First-principles data

gas-phase reaction BiMe2(NEtMe) → BiMe2 + NEtMe by a collision-limit estimate on PBE0-D3(BJ) (remark: not checked against measurements) => log10 of the upper-bound first-order rate constant (s⁻¹) in the high-pressure limit at 200 °C 1.4, log10 of the upper-bound first-order rate constant (s⁻¹) in the high-pressure limit at 300 °C 4.6, log10 of the upper-bound first-order rate constant (s⁻¹) in the high-pressure limit at 400 °C 6.8
the gas-phase reaction Cr(CO)5 → Cr(CO)4 + CO by a collision-limit estimate on r²SCAN-D4//PBE0-D3(BJ) (remark: not checked against measurements) => log10 of the upper-bound first-order rate constant (s⁻¹) in the high-pressure limit at 200 °C -1.6, log10 of the upper-bound first-order rate constant (s⁻¹) in the high-pressure limit at 300 °C 1.9, log10 of the upper-bound first-order rate constant (s⁻¹) in the high-pressure limit at 400 °C 4.3
gas-phase reaction BiMe2I → BiMe2 + I by a collision-limit estimate on r²SCAN-D4//PBE0-D3(BJ) (remark: not checked against measurements) => log10 of the upper-bound first-order rate constant (s⁻¹) in the high-pressure limit at 200 °C -8.2, log10 of the upper-bound first-order rate constant (s⁻¹) in the high-pressure limit at 300 °C -4.0, log10 of the upper-bound first-order rate constant (s⁻¹) in the high-pressure limit at 400 °C -1.0
gas-phase reaction ZnBr → Zn + Br by a collision-limit estimate on CCSD(T)//PBE0-D3(BJ) (remark: not checked against measurements) => log10 of the upper-bound first-order rate constant (s⁻¹) in the high-pressure limit at 200 °C -3.1, log10 of the upper-bound first-order rate constant (s⁻¹) in the high-pressure limit at 300 °C -0.2, log10 of the upper-bound first-order rate constant (s⁻¹) in the high-pressure limit at 400 °C 1.9
gas-phase reaction BMe3(NH2Me) → BMe3 + MeNH2 by a collision-limit estimate on ωB97M-V//PBE0-D3(BJ) (remark: not checked against measurements; at the collision or kT/h limit) => log10 of the upper-bound first-order rate constant (s⁻¹) in the high-pressure limit at 400 °C 13.1
gas-phase reaction RhBr3 → RhBr2 + Br by a collision-limit estimate on PBE0-D3(BJ) (remark: not checked against measurements; a ground state's spin is unsure) => log10 of the upper-bound first-order rate constant (s⁻¹) in the high-pressure limit at 200 °C -2.8, log10 of the upper-bound first-order rate constant (s⁻¹) in the high-pressure limit at 300 °C 0.5, log10 of the upper-bound first-order rate constant (s⁻¹) in the high-pressure limit at 400 °C 2.9
gas-phase reaction MoOF3 → MoF3 + O by a collision-limit estimate on ωB97M(2)//PBE0-D3(BJ) (remark: not checked against measurements) => log10 of the upper-bound first-order rate constant (s⁻¹) in the high-pressure limit at 200 °C -49.8, log10 of the upper-bound first-order rate constant (s⁻¹) in the high-pressure limit at 300 °C -38.2, log10 of the upper-bound first-order rate constant (s⁻¹) in the high-pressure limit at 400 °C -30.1
gas-phase reaction Fe(CO)4(OH2) → Fe(CO)3(OH2) + CO by a collision-limit estimate on PBE0-D3(BJ) (remark: not checked against measurements; a ground state's spin is unsure) => log10 of the upper-bound first-order rate constant (s⁻¹) in the high-pressure limit at 200 °C 8.9, log10 of the upper-bound first-order rate constant (s⁻¹) in the high-pressure limit at 300 °C 10.7, log10 of the upper-bound first-order rate constant (s⁻¹) in the high-pressure limit at 400 °C 12.0
gas-phase reaction MoO2Cl2(thf) → MoO2Cl2 + THF, thf: tetrahydrofuran by a collision-limit estimate on PBE0-D3(BJ) (remark: not checked against measurements; at the collision or kT/h limit) => log10 of the upper-bound first-order rate constant (s⁻¹) in the high-pressure limit at 200 °C 13.0, log10 of the upper-bound first-order rate constant (s⁻¹) in the high-pressure limit at 300 °C 13.1
gas-phase reaction BH3(PMe3) → BH3 + PMe3 by a collision-limit estimate on r²SCAN-D4//PBE0-D3(BJ) (remark: not checked against measurements) => log10 of the upper-bound first-order rate constant (s⁻¹) in the high-pressure limit at 200 °C -2.8, log10 of the upper-bound first-order rate constant (s⁻¹) in the high-pressure limit at 300 °C 0.7, log10 of the upper-bound first-order rate constant (s⁻¹) in the high-pressure limit at 400 °C 3.2
gas-phase reaction W(CO)5(CNMe) → W(CO)5 + CNMe, CNMe: methyl isocyanide by a collision-limit estimate on PBE0-D3(BJ) (remark: not checked against measurements) => log10 of the upper-bound first-order rate constant (s⁻¹) in the high-pressure limit at 200 °C -5.8, log10 of the upper-bound first-order rate constant (s⁻¹) in the high-pressure limit at 300 °C -1.6, log10 of the upper-bound first-order rate constant (s⁻¹) in the high-pressure limit at 400 °C 1.4
gas-phase reaction IrCp(vtms)(CO) → IrCp(vtms) + CO, vtms: vinyltrimethylsilane by a collision-limit estimate on CCSD(T)//PBE0-D3(BJ) (remark: not checked against measurements) => log10 of the upper-bound first-order rate constant (s⁻¹) in the high-pressure limit at 200 °C -5.3, log10 of the upper-bound first-order rate constant (s⁻¹) in the high-pressure limit at 300 °C -1.3, log10 of the upper-bound first-order rate constant (s⁻¹) in the high-pressure limit at 400 °C 1.5
gas-phase reaction AsMe2(vinyl) → AsMe2 + vinyl by a collision-limit estimate on PBE0-D3(BJ) (remark: not checked against measurements) => log10 of the upper-bound first-order rate constant (s⁻¹) in the high-pressure limit at 200 °C -13.9, log10 of the upper-bound first-order rate constant (s⁻¹) in the high-pressure limit at 300 °C -8.1, log10 of the upper-bound first-order rate constant (s⁻¹) in the high-pressure limit at 400 °C -4.1
the gas-phase reaction TeCl(OEt) → TeCl + OEt by a collision-limit estimate on CCSD(T)//PBE0-D3(BJ) (remark: not checked against measurements; spin-orbit coupling is treated only roughly) => log10 of the upper-bound first-order rate constant (s⁻¹) in the high-pressure limit at 200 °C -6.6, log10 of the upper-bound first-order rate constant (s⁻¹) in the high-pressure limit at 300 °C -2.2, log10 of the upper-bound first-order rate constant (s⁻¹) in the high-pressure limit at 400 °C 0.9
gas-phase reaction TaCl2(OH)3 → TaCl2(OH)2 + OH by a collision-limit estimate on CCSD(T)//PBE0-D3(BJ) (remark: not checked against measurements) => log10 of the upper-bound first-order rate constant (s⁻¹) in the high-pressure limit at 200 °C -32.5, log10 of the upper-bound first-order rate constant (s⁻¹) in the high-pressure limit at 300 °C -23.7, log10 of the upper-bound first-order rate constant (s⁻¹) in the high-pressure limit at 400 °C -17.6
gas-phase reaction SiCp(NMe2)3 → Si(NMe2)3 + Cp by a collision-limit estimate on CCSD(T)//PBE0-D3(BJ) (remark: not checked against measurements) => log10 of the upper-bound first-order rate constant (s⁻¹) in the high-pressure limit at 200 °C -14.1, log10 of the upper-bound first-order rate constant (s⁻¹) in the high-pressure limit at 300 °C -8.0, log10 of the upper-bound first-order rate constant (s⁻¹) in the high-pressure limit at 400 °C -3.7
gas-phase reaction Hf(NMe2)3(NiPr2) → Hf(NMe2)3 + NiPr2 by a collision-limit estimate on ωB97M(2)//PBE0-D3(BJ) (remark: not checked against measurements) => log10 of the upper-bound first-order rate constant (s⁻¹) in the high-pressure limit at 200 °C -23.9, log10 of the upper-bound first-order rate constant (s⁻¹) in the high-pressure limit at 300 °C -16.2, log10 of the upper-bound first-order rate constant (s⁻¹) in the high-pressure limit at 400 °C -10.7
gas-phase reaction NbCl4(NEt2) → NbCl4 + NEt2 by a collision-limit estimate on CCSD(T)//PBE0-D3(BJ) (remark: not checked against measurements) => log10 of the upper-bound first-order rate constant (s⁻¹) in the high-pressure limit at 200 °C -8.6, log10 of the upper-bound first-order rate constant (s⁻¹) in the high-pressure limit at 300 °C -3.7, log10 of the upper-bound first-order rate constant (s⁻¹) in the high-pressure limit at 400 °C -0.2
gas-phase reaction Mg(tBu)Cl → MgCl + tBu by a collision-limit estimate on r²SCAN-D4//PBE0-D3(BJ) (remark: not checked against measurements) => log10 of the upper-bound first-order rate constant (s⁻¹) in the high-pressure limit at 200 °C 0.6, log10 of the upper-bound first-order rate constant (s⁻¹) in the high-pressure limit at 300 °C 3.8, log10 of the upper-bound first-order rate constant (s⁻¹) in the high-pressure limit at 400 °C 6.1
gas-phase reaction W(C2H4)(CO)5 → W(C2H4)(CO)4 + CO by a collision-limit estimate on ωB97M(2)//PBE0-D3(BJ) (remark: not checked against measurements) => log10 of the upper-bound first-order rate constant (s⁻¹) in the high-pressure limit at 200 °C 0.0, log10 of the upper-bound first-order rate constant (s⁻¹) in the high-pressure limit at 300 °C 3.2, log10 of the upper-bound first-order rate constant (s⁻¹) in the high-pressure limit at 400 °C 5.4
gas-phase reaction Rh(Me-amd)(cod) → Rh(cod) + Me-amd, Me-amd: N,N'-dimethylacetamidinato, cod: 1,5-cyclooctadiene by a collision-limit estimate on ωB97M(2)//PBE0-D3(BJ) (remark: not checked against measurements; far from the other functionals) => log10 of the upper-bound first-order rate constant (s⁻¹) in the high-pressure limit at 200 °C -24.3, log10 of the upper-bound first-order rate constant (s⁻¹) in the high-pressure limit at 300 °C -16.5, log10 of the upper-bound first-order rate constant (s⁻¹) in the high-pressure limit at 400 °C -10.9
gas-phase reaction GeCl3(OSiMe3) → GeCl3 + OSiMe3 by a collision-limit estimate on ωB97M(2)//PBE0-D3(BJ) (remark: not checked against measurements) => log10 of the upper-bound first-order rate constant (s⁻¹) in the high-pressure limit at 200 °C -29.1, log10 of the upper-bound first-order rate constant (s⁻¹) in the high-pressure limit at 300 °C -20.6, log10 of the upper-bound first-order rate constant (s⁻¹) in the high-pressure limit at 400 °C -14.6
gas-phase reaction ReI → Re + I by a collision-limit estimate on CCSD(T)//PBE0-D3(BJ) (remark: not checked against measurements; a ground state's spin is unsure) => log10 of the upper-bound first-order rate constant (s⁻¹) in the high-pressure limit at 200 °C -6.7, log10 of the upper-bound first-order rate constant (s⁻¹) in the high-pressure limit at 300 °C -3.1, log10 of the upper-bound first-order rate constant (s⁻¹) in the high-pressure limit at 400 °C -0.6
gas-phase reaction PH2(NEt2) → PH2 + NEt2 by a collision-limit estimate on r²SCAN-D4//PBE0-D3(BJ) (remark: not checked against measurements) => log10 of the upper-bound first-order rate constant (s⁻¹) in the high-pressure limit at 200 °C -7.5, log10 of the upper-bound first-order rate constant (s⁻¹) in the high-pressure limit at 300 °C -2.9, log10 of the upper-bound first-order rate constant (s⁻¹) in the high-pressure limit at 400 °C 0.3
gas-phase reaction [WO2Cl2]2 → 2 WO2Cl2 by a collision-limit estimate on ωB97M-V//PBE0-D3(BJ) (remark: not checked against measurements; at the collision or kT/h limit) => log10 of the upper-bound first-order rate constant (s⁻¹) in the high-pressure limit at 200 °C 13.0
the gas-phase reaction MgCl(NHMe) → MgCl + NHMe by a collision-limit estimate on CCSD(T)//PBE0-D3(BJ) (remark: not checked against measurements) => log10 of the upper-bound first-order rate constant (s⁻¹) in the high-pressure limit at 200 °C -16.4, log10 of the upper-bound first-order rate constant (s⁻¹) in the high-pressure limit at 300 °C -10.4, log10 of the upper-bound first-order rate constant (s⁻¹) in the high-pressure limit at 400 °C -6.3
gas-phase reaction Hf(OH) → Hf + OH by a collision-limit estimate on ωB97M(2)//PBE0-D3(BJ) (remark: not checked against measurements; spin-orbit coupling is treated only roughly) => log10 of the upper-bound first-order rate constant (s⁻¹) in the high-pressure limit at 200 °C -43.7, log10 of the upper-bound first-order rate constant (s⁻¹) in the high-pressure limit at 300 °C -33.4, log10 of the upper-bound first-order rate constant (s⁻¹) in the high-pressure limit at 400 °C -26.2
the gas-phase reaction ZrCl3(dmae) → ZrCl3 + dmae, dmae: 2-dimethylaminoethoxo by a collision-limit estimate on PBE0-D3(BJ) (remark: not checked against measurements) => log10 of the upper-bound first-order rate constant (s⁻¹) in the high-pressure limit at 200 °C -36.2, log10 of the upper-bound first-order rate constant (s⁻¹) in the high-pressure limit at 300 °C -26.3, log10 of the upper-bound first-order rate constant (s⁻¹) in the high-pressure limit at 400 °C -19.4
gas-phase reaction ScCp2(OH) → ScCp2 + OH by a collision-limit estimate on CCSD(T)//PBE0-D3(BJ) (remark: not checked against measurements) => log10 of the upper-bound first-order rate constant (s⁻¹) in the high-pressure limit at 200 °C -37.1, log10 of the upper-bound first-order rate constant (s⁻¹) in the high-pressure limit at 300 °C -27.6, log10 of the upper-bound first-order rate constant (s⁻¹) in the high-pressure limit at 400 °C -20.9
gas-phase reaction AsMeCl2 → AsCl2 + Me by a collision-limit estimate on r²SCAN-D4//PBE0-D3(BJ) (remark: not checked against measurements) => log10 of the upper-bound first-order rate constant (s⁻¹) in the high-pressure limit at 200 °C -8.5, log10 of the upper-bound first-order rate constant (s⁻¹) in the high-pressure limit at 300 °C -3.8, log10 of the upper-bound first-order rate constant (s⁻¹) in the high-pressure limit at 400 °C -0.6
gas-phase reaction MnI → Mn + I by a collision-limit estimate on CCSD(T)//PBE0-D3(BJ) (remark: not checked against measurements) => log10 of the upper-bound first-order rate constant (s⁻¹) in the high-pressure limit at 200 °C -9.1, log10 of the upper-bound first-order rate constant (s⁻¹) in the high-pressure limit at 300 °C -5.0, log10 of the upper-bound first-order rate constant (s⁻¹) in the high-pressure limit at 400 °C -2.2
gas-phase reaction CoEt(CO)4 → CoEt(CO)3 + CO by a collision-limit estimate on ωB97M-V//PBE0-D3(BJ) (remark: not checked against measurements) => log10 of the upper-bound first-order rate constant (s⁻¹) in the high-pressure limit at 200 °C 8.4, log10 of the upper-bound first-order rate constant (s⁻¹) in the high-pressure limit at 300 °C 10.0, log10 of the upper-bound first-order rate constant (s⁻¹) in the high-pressure limit at 400 °C 11.1